Calculated properties

r2SCAN+rVV10 with HSE06 band edges gives KBr (100) with a ZnSb (001) overlayer a valence offset (film less substrate) of 2.56 eV and a conduction offset (film less substrate) of -2.30 eV.
r2SCAN+rVV10 with HSE06 band edges gives P-1 HfZrO4(101) [baddeleyite (-101)] on Pm-3m ScF3(110) a valence offset (film less substrate) of 3.85 eV and a conduction offset (film less substrate) of 0.43 eV.
r2SCAN+rVV10 with HSE06 band edges predicts that P-3c1 Mg4Ta2O9(0001) on P63mc CdSe(0001)A has a valence offset (film less substrate) of -1.66 eV and a conduction offset (film less substrate) of 2.77 eV.
r2SCAN+rVV10 with HSE06 band edges predicts that CdSiAs2 (110) with an InGaP2 (100) [zincblende (110)] overlayer (remark: not checked against measurements) has a valence offset (film less substrate) of -0.20 eV and a conduction offset (film less substrate) of 0.12 eV.
r2SCAN+rVV10 with dielectric-dependent hybrid r2SCAN band edges gives CuAlS2 (110) with a ZnGeP2 (110) overlayer (remark: not checked against measurements) a valence offset (film less substrate) of 0.82 eV and a conduction offset (film less substrate) of -0.74 eV.
r2SCAN+rVV10 with HSE06 band edges predicts that As2Se3 (010) with an InOF (101) overlayer has a valence offset (film less substrate) of -1.99 eV and a conduction offset (film less substrate) of -0.81 eV.
r2SCAN+rVV10 with dielectric-dependent hybrid r2SCAN band edges gives ZnSnAs2 (101) with a CuInSe2 (101) overlayer, coincidence cell 2 (remark: this method missed its lab check) a valence offset (film less substrate) of -0.40 eV and a conduction offset (film less substrate) of -0.25 eV.
r2SCAN+rVV10 with HSE06 band edges gives As2Se3 (010) with a SrS (100) overlayer a valence offset (film less substrate) of 0.20 eV and a conduction offset (film less substrate) of 1.65 eV.
r2SCAN+rVV10 with HSE06 band edges gives P4mm BaTiO3(110) on P42/mnm MnF2(100) a valence offset (film less substrate) of -0.50 eV and a conduction offset (film less substrate) of -2.03 eV.
r2SCAN+rVV10 with HSE06 band edges gives La2Zr2O7 (110) with an InSb (110) overlayer a valence offset (film less substrate) of 3.35 eV and a conduction offset (film less substrate) of -2.11 eV.
r2SCAN+rVV10 with HSE06 band edges predicts that tetragonal GeO2 (100) with a Si2N2O (110) overlayer has a valence offset (film less substrate) of 2.02 eV and a conduction offset (film less substrate) of 4.92 eV.
r2SCAN+rVV10 with HSE06 band edges gives HfSe3 (001) with a ZrSe3 (001) overlayer a valence offset (film less substrate) of -0.02 eV and a conduction offset (film less substrate) of 0.10 eV.
r2SCAN+rVV10 predicts that F-43m GaP(110) on I-42d AgAlS2(110) (remark: this method missed its lab check) has a valence offset (film less substrate) of 0.83 eV and a conduction offset (film less substrate) of 0.08 eV.
r2SCAN+rVV10 with dielectric-dependent hybrid r2SCAN band edges gives CuAlTe2 (001) with an InGaAs2 (001) [zincblende (100)] overlayer, coincidence cell 4 (remark: not checked against measurements) a valence offset (film less substrate) of -0.24 eV and a conduction offset (film less substrate) of -1.89 eV.
r2SCAN+rVV10 with HSE06 band edges predicts that NdRhO3 (001) with a MgAl2O4 (110) overlayer (remark: 4f levels left out) has a valence offset (film less substrate) of -2.30 eV and a conduction offset (film less substrate) of 2.71 eV.
r2SCAN+rVV10 with HSE06 band edges predicts that R-3m Bi2Se3(0001) on P63mc InN(0001)A has a valence offset (film less substrate) of 0.94 eV.